{"compound": "free-standing HfO2 slab (parent phase: polar orthorhombic Pca21, orientation: (101), cation layers: 6)", "system": "polarization along c, 1 F⁻ adsorbed on the positive surface and 1 O replaced by F on the negative surface per 36 Å² cell", "method": "r2SCAN+rVV10", "remark": "not checked against measurements", "surface stress along the cell's 5.01 Å edge (positive if tensile) [N/m]": -0.38, "surface stress perpendicular to the cell's 5.01 Å edge (positive if tensile) [N/m]": 2.96, "magnitude of the shear surface stress along the cell's 5.01 Å edge [N/m]": 0.03}